{"formula": "the reaction CH3OH* → CH3O* + H* on Ru(0001) precovered with 5.9 Cl per nm²", "case": "1.02 nm² cell", "xc": "r2SCAN+rVV10//rev-vdW-DF2", "remark": "the same calculation in rev-vdW-DF2 missed its lab check on clean surfaces' barriers; any barrier to entering the layer is left out", "TS energy vs. gas-phase reactant [eV]": 0.02}
{"formula": "*CH₃CH(CH₃)OH → *CH₃CH(CH₂)OH + *H on CH₂CHCH₂*-precovered Mo(110), 2.7 CH₂CHCH₂* nm⁻²", "case": "in-plane cell area 1.12 nm²", "xc": "r2SCAN+rVV10//rev-vdW-DF2", "remark": "the same calculation in rev-vdW-DF2 missed its lab check on clean surfaces' barriers; any barrier to entering the layer is left out", "TS energy vs. gas-phase reactant [eV]": 0.22}
{"formula": "reaction Rh(cod)(Cp)* → Rh(cyclo[CH2CH2CHCHCH2CHCHCH])(Cp)* + H* on Rh(211) precovered with 1.1 (Cp) per nm²", "case": "1.78 nm² cell, cod: 1,5-cyclooctadiene", "xc": "rev-vdW-DF2", "remark": "this method missed its lab check on clean surfaces' barriers", "TS energy vs. gas-phase reactant [eV]": -1.97, "difference in gas-referenced transition-state energy between the covered and clean surfaces (covered − clean) [eV]": 0.76}
{"formula": "the reaction Ir(hfac)(CO)2* → Ir(CF3C(O)CC(CF3)O)(CO)2* + H* on Ir(211) precovered with 7.7 CO per nm²", "case": "1.82 nm² cell, hfac: hexafluoroacetylacetonate", "xc": "RPBE//rev-vdW-DF2", "TS energy vs. gas-phase reactant [eV]": 4.75, "difference in gas-referenced transition-state energy between the covered and clean surfaces (covered − clean) [eV]": 4.70}